Simulation summary

Formula	Case	Functional	Remark	Removal energy at the easiest site found, with any ligands taken from the surface [eV]
Si(110)-H surface with 9.6 nm⁻² of additional adsorbed H on top of one H per top Si atom	removal of one surface atom as SiH4(g), 1.25 nm² cell	RPBE//r2SCAN+rVV10	not checked against measurements; a rebuilt layer, which a real surface needn't reach; an upper bound	0.14